According to DFT-r2SCAN, the As_{P} defect in pyrite PtP2 (1 out of 32) has a unit cell dimension a of 5.732 Å, an average distance from the dopant site to its 4 nearest neighbors of 2.410 Å and a lattice volume change on a per-atom basis of 0.478 %.
At the DFT-PBEsol level, the N_{C} defect (site 4 of 8) in trigonal ZrSiC2 (space group #156) (doped with 12.5% nitrogen) shows a unit cell dimension a of 3.289 Å, a lattice constant c of 22.17 Å, an average distance from the dopant site to its 4 nearest neighbors of 2.041 Å and a lattice volume change on a per-atom basis of -1.117 %.
At the DFT-r2SCAN level, Pt substituting for Ag in Au6Ag2Zn3 (space group C2/m) (1 in 6) (remark: doubtful: the k-mesh, or the interpolation on it, may be too coarse) shows a unit cell dimension a of 9.551 Å, a unit-cell parameter b of 3.658 Å and a lattice constant c of 10.81 Å.
According to r2SCAN+D3(BJ), the As_{S} defect (site 4 of 7) in trigonal Hf3ZrS7Te (space group #156) (1 out of 28) has a unit cell dimension a of 3.670 Å, a lattice constant c of 24.02 Å, an average distance from the dopant site to its 3 nearest neighbors of 2.666 Å and a lattice volume change on a per-atom basis of -0.222 %.